formula; space group; theory; energy of formation [eV/atom]
C₄H₄O₅N; P1̄, #2; r2SCAN+rVV10; -0.78
Zr₃RhPt₂Zn₂Al; Amm2, #38; r2SCAN; -0.91
Dy2MoO6; C2/c; r2SCAN; -3.24
BaLaAgTe₂S; Cmcm, #63; r2SCAN+rVV10; -1.70
KN₅; Pnma, #62; r2SCAN; -0.01
CsBiMnSe3; Cmcm; r2SCAN+rVV10; -0.93
TlMn₃Br₈; R3̄m, #166; r2SCAN+U+rVV10; -1.07
CsNaNpI₆; P3̄1c, #163; r2SCAN+U; -1.36
Ti₄NbIr₅; P4/mmm, #123; r2SCAN; -0.88
CsK₅I₆; C2/m, #12; r2SCAN+rVV10; -1.70
AlRhIrO₆; P3̄1c, #163; r2SCAN; -1.48
ScZnAl; P6̄m2, #187; r2SCAN; -0.48
NaPb₂MoF₈; P2/m, #10; r2SCAN+U; -2.69
TaGaAl₂; I4/mmm, #139; r2SCAN; -0.35
Cs2Cd3I8; Cm; r2SCAN+rVV10; -1.04
CdAm₆Si₂S₁₄; P3, #143; r2SCAN; -1.57
LaMgAu4Zn2; R-3m; r2SCAN; -0.56
Ba₂PdGaAl₆; R3̄m, #166; r2SCAN; -0.39
La3Mn2N6; I4/mmm; r2SCAN; -1.12
Lu₂ZnSe₄; Fd3̄m, #227; r2SCAN+rVV10; -1.70
Hf₂Ni₃P₃; Pnma, #62; r2SCAN; -1.06
MoHC2O3Cl6; P-1; r2SCAN+U+rVV10; -0.88
MnFe₅; Cm, #8; r2SCAN; 0.15
C₃H₅F₅N₂Ti; P1̄, #2; r2SCAN+rVV10; -1.48
MnRuGe; P6̄2m, #189; r2SCAN; -0.33
YPSe3S; P-1; r2SCAN+rVV10; -1.04
Li4AgCrCl8; Cmmm; r2SCAN+U; -1.66
CH7N7O4; P-1; r2SCAN+rVV10; -0.21
YAgSn; P6̄2m, #189; r2SCAN; -0.65
La₃RuSn; Pm, #6; r2SCAN; -0.61
KLi₂Bi₃Se₆; C2/m, #12; r2SCAN+rVV10; -0.83
Sr₃IrSb₃; C2/m, #12; r2SCAN+rVV10; -0.92